{"formula": "complexation of aqueous Zr(OH)₄(H₂O)₂ by C₆H₉NO₆ to form Zr(C₆H₆NO₆)(OH)(H₂O)₃ plus 2 H₂O", "case": "ligand, in any protonation state: nitrilotriacetate", "xc": "PBE0-D3(BJ)/SMD//B3LYP-D4 with 12 explicit outer waters", "remark": "not checked against measurements, and ωB97M-V/SMD's mean absolute error on binding constants is 2.5 log units; a structure keeps a stray imaginary mode", "common logarithm of the reaction equilibrium constant at 25 °C": 19.4}
{"formula": "gas-phase abstraction Si(CH3)3(N(CH3)2) + NH2 → Si(CH3)3(N(CH2)(CH3)) + NH3", "xc": "CCSD(T)//ωB97X-D3(BJ)", "ΔHr(T = 298 K) [kJ mol⁻¹]": -66.7}